First-principles data

rhombohedral AlB₃Sb₃As in R3m by PBEsol => volume 19.4 Å³ per atom
Cd3SeS2 in Imm2 by r²SCAN+D3(BJ) => volume 26.1 Å³ per atom